formula; system; functional; remark; result
dehydrated amorphous SiO2 surface exposing strained silicon atoms and bearing 1.4 free OH groups per square nanometer; "surface O atom (bonded to Si, and to Hf of the adsorbate; 0.2 Å below the adsorbate-free surface's top heavy atom) beside reacted HfI4 (inserted into a surface Si-O bond), coverage = 0.69/nm2"; r²SCAN ΔSCF on r²SCAN+rVV10 geometries; "its lab check passed, but had no case like this; one small patch, and a learned potential made the glass; the surface is metastable, as it has a lower form; other products may be lower"; "core-level O 1s binding energy (from the vacuum level of the adsorbate-free surface, calibrated to one measured line) 537.11 eV; core-level O 1s binding-energy shift (relative to the substrate's own line) -1.06 eV; initial-state part of the O 1s shift (relative to the substrate's own line) 0.00 eV; final-state (screening) part of the O 1s shift (relative to the substrate's own line) -1.06 eV"
hydroxylated m-HfO2(-111) slab with 2.3 singly coordinated and 2.3 bridge-bonded OH groups per nm² of surface; "surface O atom (bonded to 3 Hf, and to Hf of the adsorbate; 1.1 Å below the adsorbate-free surface's top heavy atom) beside the adsorbed product of the step O-Hf(C5H5)(NMe2)2* + O3 → O-Hf(C5H5)(NMe2)(NMeCH2-OOOH)* (earlier: HfCp(NMe2)3 binds at O-H and loses NMe2 as HNMe2), coverage = 0.76/nm2"; HSE06 ΔSCF on r²SCAN+rVV10 geometries; "its lab check passed, but had no case like this; the product may have lower forms"; "core-level O 1s binding energy (from the vacuum level of the adsorbate-free surface, calibrated to one measured line) 535.16 eV; core-level O 1s binding-energy shift (relative to the substrate's own line) -0.04 eV"
bare α-Al2O3(0001); "O atom (bonded to C, and to Al of the surface; one of 2 alike) of intact adsorbed CoCp(CO)2, coverage 0.73 per nm²"; PBEsol ΔSCF on r²SCAN+rVV10 geometries; "its lab check passed, but had no case like this; less sure, as electrons probably drifted into a level that the hole pulls down"; "core-level O 1s binding energy (from the vacuum level of the adsorbate-free surface, calibrated to one measured line) 539.84 eV; core-level O 1s binding-energy shift (relative to the substrate's own line) 4.37 eV"